First-principles data

Ti on Si's site next to interstitial C in 4H-SiC [P63mc] (4H polytype, charge -2, on the Si site with 4 C at 1.88 to 1.89 Å and the C site with 4 Si at 1.88 to 1.90 Å) was studied in DFT (r2SCAN) (remark: such values missed their lab check; the frozen core may make Si's shifts 10 to 20% too large), where its initial-state Si 2p binding-energy shift from the perfect crystal (one atom 2.3 Å from the defect's centre) equals -1.13 eV, its initial-state Si 2p binding-energy shift from the perfect crystal (one atom 2.4 Å from the defect's centre) equals -1.45 eV, its initial-state Si 2p binding-energy shift from the perfect crystal (one atom 2.9 Å from the defect's centre, the 3rd highest in value of 3 sorts there) equals -1.45 eV, its initial-state Si 2p binding-energy shift from the perfect crystal (one atom 2.9 Å from the defect's centre, the 2nd highest in value of 3 sorts there) equals -0.91 eV, its initial-state Si 2p binding-energy shift from the perfect crystal (one atom 2.9 Å from the defect's centre, the highest in value of 3 sorts there) equals -0.81 eV and its initial-state Si 2p binding-energy shift from the perfect crystal (one atom 3.6 Å from the defect's centre) equals -0.68 eV.